Q: What does r2SCAN+rVV10 give for Rb$_{3}$TlNp$_{2}$Se$_{6}$ (rubidium thallium neptunium selenide) (C2/m)?
A: The abs(m$_{spin}$) on Np (SOC) is 2.84 μB.

Task: estimate the r2SCAN+U result for CeAm$_{2}$O$_{4}$ (cerium americium oxide) (Pbam).
Answer: abs(m$_{spin}$) on Ce (SOC) 0.92 μB, abs(m$_{spin}$) on Am (SOC) 5.49 μB and net spin magnetic moment including spin–orbit interaction 13.67 μB per formula unit

Q: What does r2SCAN meta-GGA give for the Ni-Ir-Au compound NiIrAu (P4/nmm)?
A: The abs(m$_{spin}$) on Ni (SOC) is 0.67 μB and the abs(m$_{spin}$) on Ir (SOC) is 0.29 μB.

Task: estimate the r2SCAN meta-GGA result for Cs$_{4}$Pa$_{3}$Ge$_{4}$O$_{17}$ (C2/m).
Answer: abs(m$_{spin}$) on Pa (SOC) 0.21 μB and net spin magnetic moment including spin–orbit interaction 0.82 μB per formula unit

Task: estimate the r2SCAN meta-GGA result for the Mn-Pt-Au compound Mn$_{2}$PtAu$_{6}$ (C2/m).
Answer: abs(m$_{spin}$) on Mn (SOC) 4.24 μB

Task: estimate the r2SCAN meta-GGA result for Na$_{3}$MgIr$_{2}$O$_{6}$ (sodium magnesium iridium oxide) (C2/m).
Answer: abs(m$_{spin}$) on Ir (SOC) 0.25 μB

Task: estimate the r2SCAN meta-GGA result for Ba$_{3}$SrOs$_{2}$O$_{9}$ (barium strontium osmium oxide) (P$\bar{3}$m1).
Answer: abs(m$_{spin}$) on Os (SOC) 1.11 μB

Task: estimate the r2SCAN+U result for Pu2ICl3 (C2/m).
Answer: abs(m$_{spin}$) on Pu (SOC) 5.30 μB and net spin magnetic moment including spin–orbit interaction 11.73 μB per formula unit